Calculated properties

With optB88-vdW, we obtain for the point defect Re<sub>Ta</sub> in TaMoN in P4/nmm (on 1 of 8 sublattice sites) a DOS near E<sub>F</sub> (about ±0.4 eV) of 0.340 states/eV per atom.
With r²SCAN, we obtain for the point defect V<sub>Ir</sub><sup>0</sup> in fcc iridium in Fm-3m (supercell size: 27 atoms) a DOS near E<sub>F</sub> (about ±0.4 eV) of 0.976 states/eV per atom.
With DFT-LDA, we obtain for TaCo<sub>3</sub> in I4/mmm a DOS near E<sub>F</sub> (about ±0.4 eV) of 1.315 states/eV per atom.
With r²SCAN, we obtain for the point defect Cl<sub>O</sub> in Y<sub>3</sub>ScO in R-3m (on 1 of 7 sublattice sites) a DOS near E<sub>F</sub> (about ±0.4 eV) of 1.167 states/eV per atom.
With r²SCAN+SOC, we obtain for the point defect Ga<sub>Au</sub> in Pt<sub>6</sub>AuSn in P4/mmm (on 1 of 4 sublattice sites) a DOS near E<sub>F</sub> (about ±0.4 eV) of 0.782 states/eV per atom.
Calculations on the point defect O<sub>i</sub><sup>0</sup> in Ta<sub>8</sub>Zn in I4/mmm (supercell size: 27 atoms) with r²SCAN yield a DOS near E<sub>F</sub> (about ±0.4 eV) of 0.807 states/eV per atom.
Calculations on the point defect Mg<sub>Au</sub><sup>0</sup> (site 2 of 5) in MgMnAu<sub>14</sub> in P4/mmm (supercell size: 32 atoms) with GGA-PBEsol yield a DOS near E<sub>F</sub> (about ±0.4 eV) of 0.351 states/eV per atom, a spin polarization around the Fermi energy of -17.55 %, a total magnetic moment per cell of 9.014 μB and a largest single-site spin moment (m<sub>max</sub>) of 4.195 μB.
Calculations on platinum monosulfide in Fm-3m with r²SCAN yield a DOS near E<sub>F</sub> (about ±0.4 eV) of 0.442 states/eV per atom, an arithmetic mean of the Voigt and Reuss shear moduli of 39.85 GPa, a Young's modulus E in the Hill approximation of 110.8 GPa, a single-crystal elastic constant C11 of 284.4 GPa, a single-crystal elastic constant C12 of 109.2 GPa and a single-crystal elastic constant C44 of 22.03 GPa.
Calculations on the point defect In<sub>Hf</sub> in Hf<sub>4</sub>Co<sub>7</sub>Ge<sub>6</sub> in Im-3m (on 1 of 8 sublattice sites) with HSE12s yield a DOS near E<sub>F</sub> (about ±0.4 eV) of 0.413 states/eV per atom.
With AM05, we obtain for the point defect V<sub>Au</sub><sup>0</sup> in Ba<sub>2</sub>AgAuSb<sub>2</sub> in P-6m2 (supercell size: 24 atoms) a DOS near E<sub>F</sub> (about ±0.4 eV) of 0.212 states/eV per atom.
With BEEF-vdW, we obtain for Zr6GaSb2 in P-62m a DOS near E<sub>F</sub> (about ±0.4 eV) of 0.518 states/eV per atom.
Calculations on Ta<sub>2</sub>NbIr in P4<sub>2</sub>/mmc with r²SCAN+SOC yield a DOS near E<sub>F</sub> (about ±0.4 eV) of 0.555 states/eV per atom.
With HSE, we obtain for the point defect Pb<sub>Ga</sub> in Ta<sub>10</sub>Ga<sub>6</sub>C in P-31m (on 1 of 12 sublattice sites) a DOS near E<sub>F</sub> (about ±0.4 eV) of 0.344 states/eV per atom.
Calculations on the point defect Hf<sub>Fe</sub> in L12 Ni<sub>3</sub>Fe in Pm-3m (on 1 of 8 sublattice sites) with r²SCAN+rVV10 yield a DOS near E<sub>F</sub> (about ±0.4 eV) of 0.568 states/eV per atom, a spin polarization around the Fermi energy of -54.32 %, a total magnetic moment per cell of 37.66 μB and a largest single-site spin moment (m<sub>max</sub>) of 3.284 μB.
With GGA-PBEsol, we obtain for the point defect Ti<sub>W</sub><sup>0</sup> in TiW<sub>2</sub> in Fd-3m (supercell size: 24 atoms) a DOS near E<sub>F</sub> (about ±0.4 eV) of 0.604 states/eV per atom.
With HSE, we obtain for the point defect V<sub>O</sub><sup>0</sup> (4-fold site) in BaTi<sub>4</sub>O<sub>6</sub> in P4/mmm (supercell size: 33 atoms) a DOS near E<sub>F</sub> (about ±0.4 eV) of 0.340 states/eV per atom.
With HSE, we obtain for Se in Pm-3m a DOS near E<sub>F</sub> (about ±0.4 eV) of 0.441 states/eV per atom.
Calculations on the point defect Mo<sub>Ti</sub> in Ti<sub>2</sub>ZnN in P6<sub>3</sub>/mmc (on 1 of 16 sublattice sites) with DFT-LDA yield a DOS near E<sub>F</sub> (about ±0.4 eV) of 0.553 states/eV per atom.
With GGA-PBEsol, we obtain for LaIr<sub>2</sub>Zn<sub>2</sub>B in P4/mmm a DOS near E<sub>F</sub> (about ±0.4 eV) of 0.300 states/eV per atom.
With HSE, we obtain for the point defect Pb<sub>Ge</sub> in Hf<sub>2</sub>Ge in I4/mcm (on 1 of 8 sublattice sites) a DOS near E<sub>F</sub> (about ±0.4 eV) of 0.284 states/eV per atom.
With r²SCAN+rVV10, we obtain for a neutral Y vacancy (next to 3 As, 1 P and 2 Se) in Y8As4PSe3 in R-3m (32-atom cell) a DOS near E<sub>F</sub> (about ±0.4 eV) of 0.185 states/eV per atom.
Calculations on Pd<sub>7</sub>InGe<sub>2</sub> in Fmmm with MVS yield a DOS near E<sub>F</sub> (about ±0.4 eV) of 0.296 states/eV per atom.
With HSE, we obtain for the point defect Mn<sub>Cu</sub> in θ-Al<sub>2</sub>Cu (6.25% Mn substitution) a DOS near E<sub>F</sub> (about ±0.4 eV) of 0.295 states/eV per atom, a spin polarization around the Fermi energy of 1.94 %, a total magnetic moment per cell of 3.902 μB and a largest single-site spin moment (m<sub>max</sub>) of 3.703 μB.
Calculations on ordered MgIn<sub>4.5</sub>Ga<sub>0.5</sub> in P4/mmm with vdW-DF2 yield a DOS near E<sub>F</sub> (about ±0.4 eV) of 0.476 states/eV per atom.